Simulation summary

DFT (PBEsol) predicts that Ru in #225 (stretched along [111] with all other stress components relaxed to a constant 8 GPa hydrostatic pressure, stress and strain in excess of their hydrostatic values) (remark: past the first instability in r2SCAN) has a true tensile stress (at 20% tensile strain) of 61.3 GPa, a true tensile stress (at 22.5% tensile strain) of 60.8 GPa and a true tensile stress (at 25% tensile strain) of 59.5 GPa.
r2SCAN meta-GGA gives a Zn atom (bonded to 4 O; 2.43 Å from the defect) at an O vacancy (charge +2; the missing O was bonded to 1 Ga and 2 Zn; nearest metals Zn at 2.3 Å, Zn at 2.4 Å, Zn at 2.9 Å, Ga at 3.0 Å and Ga at 3.1 Å) in amorphous In-Ga-Zn oxide (In:Ga:Zn = 1:3:6) (remark: such values missed their lab check; a learned potential made the glass; includes a lasting rearrangement of the glass) a quadrupole coupling C_Q of ⁶⁷Zn of 37.5 MHz and a field-gradient asymmetry η of 0.53.
TASK on r²SCAN geometries predicts that diamond (Fd-3m) with Al on 0.781% of the C sites (1.4×10²¹ cm⁻³) (periodic array of neutral dopants, at the undoped r2SCAN lattice, no spin-orbit coupling) (remark: not checked against measurements; its carriers are neither clearly free nor bound) has a shift of the conduction band edge on doping (aligned at the host's cores) of 0.052 eV, a spectral weight kept by the conduction band edge of 96 %, a share of the conduction band edge on Al of 1.1 % and a spin splitting of the conduction band edge (minority minus majority) of 0.003 eV.
HISS predicts that an O vacancy with added N near the interface of Al2O3 on GaN(0001) (1.1 Å into the amorphous Al2O3 from interface 2, the N face, (000-1), of GaN against Al2O3) (remark: one site in one model; not checked against measurements) has a binding energy (positive if bound) relative to a free N atom (charge +1 before and after) of 5.19 eV.
r²SCAN + a Boltzmann size-effect model gives MoPt2-type WPt₂ ((111) single crystal, in-plane transport perpendicular to [11̄0], fully diffuse surface scattering (p = 0)) (remark: not checked against measurements; its bulk resistivity comes from a calculation that missed its lab check) a square-wire resistivity at 295 K (5 nm wide) of 82.9 μΩ cm, a square-wire resistivity at 295 K (10 nm wide) of 59.1 μΩ cm and a square-wire resistivity at 295 K (20 nm wide) of 47.1 μΩ cm.
r²SCAN+rVV10//rev-vdW-DF2 gives the reaction 28/5 CuAl(s) + [CuCl]4(g) → 16/15 Cu9Al4(s) + 4/3 AlCl3(s) (remark: this method missed its lab check, putting depositions too far uphill) an electronic reaction energy of -7.50 eV, a reaction free energy with each gas at 1 bar (200 °C) of -6.22 eV, a reaction free energy with each gas at 1 bar (300 °C) of -5.97 eV and a reaction free energy with each gas at 1 bar (400 °C) of -5.73 eV.
DFT (PBEsol) predicts that the band of the Si-O stretch of OH bonded to Hf and Si (mixed with the Si-O stretch of OH bonded to Ga and Si; one mode per cell) at the reacting site after the step Ga-O-H* + HfCl4 → Ga-O-HfCl3* + HCl (earlier: GaMe3 binds at O-H and loses Me as CH4, then H2O replaces the grafted group's Me with OH, releasing CH4 (twice)) on α-cristobalite SiO₂(101) surface with 4.9 single silanol groups per nm² (lateral cell size 1.6 nm²) (remark: such values missed their lab check in r2SCAN+rVV10; another conformer than in r2SCAN+rVV10; the product may have lower forms) has a harmonic wavenumber of 827 cm-1.
PBE0-D3(BJ)//ωB97X-D3(BJ) predicts that the gas-phase proton-transfer reaction BBr(OH)₂ + H₂O → B(OH)₃ + HBr has a reaction enthalpy at 298 K of -47.9 kJ/mol.
r²SCAN ΔSCF on r²SCAN+rVV10 geometries predicts that a Cl atom (in Cl4W; bonded to W, and to 2 Co of the surface; Cl-W 2.43 Å, Cl-surface Co 2.49 to 2.55 Å) of reacted WCl6 (split into Cl4W (on Co) and 2 × Cl (on Co)) on pristine Co(0001) (at a coverage of 1.19/nm²) (remark: not checked against measurements; other products may be lower) has a core-level Cl 2p3/2 binding-energy shift (relative to Cl bonded to W in gaseous WCl6, after adding the adsorbate-free surface's work function) of -1.60 eV, an initial-state part of the Cl 2p3/2 shift (relative to Cl bonded to W in gaseous WCl6, after adding the adsorbate-free surface's work function) of 0.65 eV and a final-state (screening) part of the Cl 2p3/2 shift (relative to Cl bonded to W in gaseous WCl6, after adding the adsorbate-free surface's work function) of -2.25 eV.
r²SCAN+rVV10//rev-vdW-DF2 predicts that SiH₃Cl* → SiH₃* + Cl* on the Ni-terminated (100) surface of δ-Ni₂Si (b < a < c setting) with 2.9 CH₂CHCH₂/nm² preadsorbed (simulation cell of 1.05 nm² in the surface plane) (remark: the same calculation in rev-vdW-DF2 missed its lab check on clean surfaces' barriers; the barrier may be too high, as the path starts above the reactants' lowest state; the layer rearranges into a higher form than its reference, and a lower one may exist; the barrier may be too low, as DFT didn't follow the whole path) has an energy of the transition state relative to the gas-phase reactant of -0.36 eV and an energy of the transition state less that on the clean surface, both relative to the gas of 1.15 eV.
DFT (PBEsol) predicts that a 5-atom Pd cluster on Rh(111) (unreacted with the surface) (remark: the same calculation in r2SCAN+rVV10 missed its lab check) has an energy of the heaped or upright form less the flat-lying form of 1.06 eV.
HSE06 hybrid DFT gives the N–N complex (NO–NO) in monoclinic HfO₂ (on O bonded to 3 Hf at 2.08 Å on average and O bonded to 3 Hf at 2.08 Å on average, magnetization 1 μB per cell at charge +3 and 2 μB per cell at charge +2, not the lowest-energy form at charge +3) (remark: it has rearranged away from the named sites; the spin is unsure; such energies were too low in their lab check) a vertical emission energy if radiative (electron capture at charge +3) of 2.44 eV and a vertical photoionization energy (electron release from charge +2) of 5.12 eV.
optB88-vdW//rev-vdW-DF2 predicts that CH₃CH₂O adsorbed on a (110) molybdenum surface already carrying 2.3 acetylacetonate groups per square nanometer (1.75 nm² cell, acac: acetylacetonate) (remark: the same calculation in rev-vdW-DF2 missed its lab check on clean surfaces; the layer has a lower arrangement that the search missed) has a formation energy (against CH4(g), H2O(g) and H2(g)) of -0.14 eV.
HISS predicts that Zn interstitial near the amorphous Al₂O₃/amorphous InGaZn₄O₇ interface (1.9 Å into the amorphous InGaZn4O7 from interface 1, bonded to 4 O at charge +2, Fermi level at the VBM of amorphous InGaZn4O7, against hcp Zn) (remark: one site in one model; includes a wider rearrangement of the stack; the defect moves or rebonds away from this site; a hybrid's energy for a metal is a doubtful reference; not checked against measurements) has a formation energy (charge +2) of -5.65 eV.
HISS gives Rh on Mg's site in MgO in Fm-3m (net spin 0 μB at charge +1 and 1 μB at charge 0) (remark: such barriers missed their lab check, and real ones can be far lower) a Marcus capture barrier (electron capture at charge +1) of 0.49 eV, a classical capture barrier from the configuration-coordinate curves (hole capture at charge 0) of 1.19 eV and a Marcus capture barrier (hole capture at charge 0) of 0.86 eV.
r2SCAN meta-GGA gives an O atom (bonded to 3 In; 2.62 Å from the defect) at an O vacancy with one H 3.7 Å away (charge +1; as H on metal; the missing O was bonded to 3 In and 1 Zn; the metals nearest to the vacant site are Zn at 1.6 Å, In at 2.1 Å, In at 2.6 Å, Zn at 3.0 Å and In at 3.0 Å) in amorphous indium gallium zinc oxide with an atomic ratio of In:Ga:Zn = 5:1:3 (remark: not checked against measurements; a learned potential made the glass; without the cell's charged background, about 0.2 eV higher per unit of positive charge; with the core hole its sign may differ) an initial-state O 1s binding-energy shift (relative to its element's mean in the defect-free film) of -0.55 eV and an initial-state O 1s binding-energy shift (relative to the same atom without the defect) of -0.19 eV.